{"compound": "gaseous HNC", "system": "name: hydrogen isocyanide", "method": "binary-encounter-Bethe (BEB) theory on G0W0 levels//ωB97X-D3(BJ)", "remark": "not checked against measurements", "15 eV total electron ionisation (EI) cross-section [Å²]": 0.273, "20 eV total electron ionisation (EI) cross-section [Å²]": 1.09, "30 eV total electron ionisation (EI) cross-section [Å²]": 2.27, "50 eV total electron ionisation (EI) cross-section [Å²]": 3.38, "70 eV total electron ionisation (EI) cross-section [Å²]": 3.69, "100 eV total electron ionisation (EI) cross-section [Å²]": 3.68}
{"compound": "gaseous SbO2F", "system": "name: fluorodioxoantimony", "method": "binary-encounter-Bethe (BEB) theory on G0W0 levels//ωB97X-D3(BJ)", "remark": "not checked against measurements", "15 eV total electron ionisation (EI) cross-section [Å²]": 0.574, "20 eV total electron ionisation (EI) cross-section [Å²]": 2.09, "30 eV total electron ionisation (EI) cross-section [Å²]": 4.51, "50 eV total electron ionisation (EI) cross-section [Å²]": 6.88, "70 eV total electron ionisation (EI) cross-section [Å²]": 7.68, "100 eV total electron ionisation (EI) cross-section [Å²]": 7.85}
{"compound": "gaseous SiF3(OSiH3)", "system": "name: trifluoro(siloxy)silane", "method": "binary-encounter-Bethe (BEB) theory on G0W0 levels//ωB97X-D3(BJ)", "remark": "not checked against measurements", "15 eV total electron ionisation (EI) cross-section [Å²]": 0.353, "20 eV total electron ionisation (EI) cross-section [Å²]": 2.02, "30 eV total electron ionisation (EI) cross-section [Å²]": 5.52, "50 eV total electron ionisation (EI) cross-section [Å²]": 8.95, "70 eV total electron ionisation (EI) cross-section [Å²]": 10.2, "100 eV total electron ionisation (EI) cross-section [Å²]": 10.5}
{"compound": "gaseous NH2", "system": "name: amino radical", "method": "binary-encounter-Bethe (BEB) theory on G0W0 levels//ωB97X-D3(BJ)", "remark": "not checked against measurements", "15 eV total electron ionisation (EI) cross-section [Å²]": 0.236, "20 eV total electron ionisation (EI) cross-section [Å²]": 0.776, "30 eV total electron ionisation (EI) cross-section [Å²]": 1.63, "50 eV total electron ionisation (EI) cross-section [Å²]": 2.43, "70 eV total electron ionisation (EI) cross-section [Å²]": 2.65, "100 eV total electron ionisation (EI) cross-section [Å²]": 2.64}
{"compound": "gaseous CF3CHFCF3", "system": "name: 1,1,1,2,3,3,3-heptafluoropropane", "method": "binary-encounter-Bethe (BEB) theory on G0W0 levels//ωB97X-D3(BJ)", "remark": "not checked against measurements", "15 eV total electron ionisation (EI) cross-section [Å²]": 0.0453, "20 eV total electron ionisation (EI) cross-section [Å²]": 1.17, "30 eV total electron ionisation (EI) cross-section [Å²]": 4.86, "50 eV total electron ionisation (EI) cross-section [Å²]": 9.40, "70 eV total electron ionisation (EI) cross-section [Å²]": 11.5, "100 eV total electron ionisation (EI) cross-section [Å²]": 12.5}
{"compound": "gaseous InF3(C2H4)", "system": "name: (ethylene)trifluoroindium", "method": "binary-encounter-Bethe (BEB) theory on G0W0 levels//ωB97X-D3(BJ)", "remark": "not checked against measurements", "15 eV total electron ionisation (EI) cross-section [Å²]": 0.427, "20 eV total electron ionisation (EI) cross-section [Å²]": 2.55, "30 eV total electron ionisation (EI) cross-section [Å²]": 6.30, "50 eV total electron ionisation (EI) cross-section [Å²]": 10.4, "70 eV total electron ionisation (EI) cross-section [Å²]": 11.9, "100 eV total electron ionisation (EI) cross-section [Å²]": 12.4}